1. TiTa4NbC6 [Pmm2], Mn substituting for Nb, 1 in 4: PBEsol density of states within about 0.4 eV of the Fermi level 0.347 states/eV per atom, spin polarisation near the Fermi level 1.87 %, net spin moment of the cell 2.194 μB, largest spin moment on one atom 2.193 μB
2. BaLaNi2As2 [P-3m1], Pb substituting for As, 1 in 8: r2SCAN+rVV10 density of states within about 0.4 eV of the Fermi level 0.681 states/eV per atom
3. PtPd5GeSi2 [Amm2, #38], point defect Cd_Pd (site 3 of 3), 1 out of 20: PBEsol density of states within about 0.4 eV of the Fermi level 0.181 states/eV per atom
4. Mo2Se3Te [Pm, #6]: LDA density of states within about 0.4 eV of the Fermi level 0.321 states/eV per atom
5. PdF5 [C2/c, #15], neutral point defect V_Pd, 36-atom simulation cell: r2SCAN+D3(BJ) density of states within about 0.4 eV of the Fermi level 0.844 states/eV per atom
6. Ti3TaC [C2/m, #12]: HSE06 density of states within about 0.4 eV of the Fermi level 0.649 states/eV per atom
7. ZrTiSn2S8 [P2/m]: LDA density of states within about 0.4 eV of the Fermi level 0.202 states/eV per atom
8. hcp gold, point defect Cu_Au, 1 out of 36: OFR2 (remark: doubtful) density of states within about 0.4 eV of the Fermi level 0.319 states/eV per atom
9. Ta3W [P4/mmm, #123]: MS1 density of states within about 0.4 eV of the Fermi level 1.069 states/eV per atom
10. Ti6AuGa5 [Immm], W substituting for Ti (next to 2 Au, 6 Ga and 4 Ti), 1 in 18: PBEsol density of states within about 0.4 eV of the Fermi level 0.767 states/eV per atom
11. ZrPd9Sb2 [P4/mmm], neutral Pd vacancy (site 1 of 4), 24-atom cell: PBEsol density of states within about 0.4 eV of the Fermi level 0.478 states/eV per atom
12. Hf3TiSe4Te4 [P3m1, #156]: optB88-vdW density of states within about 0.4 eV of the Fermi level 0.355 states/eV per atom
13. Ni2PO5 [Fddd, #70], neutral point defect Ni_P, 32-atom simulation cell: LDA density of states within about 0.4 eV of the Fermi level 0.485 states/eV per atom, spin polarisation near the Fermi level -2.07 %, net spin moment of the cell 0.919 μB, largest spin moment on one atom 0.914 μB
14. V2MoSi [P42/mmc, #131], point defect Cr_V, 1 out of 16: r2SCAN+rVV10 (remark: doubtful: the average over energy may be far from the value at the Fermi level itself, and can even change the other way) density of states within about 0.4 eV of the Fermi level 0.638 states/eV per atom
15. BaCuAs [Cmcm, #63]: PBEsol density of states within about 0.4 eV of the Fermi level 0.206 states/eV per atom
16. Hf4InTe8 [R-3m, #166], neutral point defect V_Hf (site 1 of 2), 26-atom simulation cell: MS1 density of states within about 0.4 eV of the Fermi level 0.299 states/eV per atom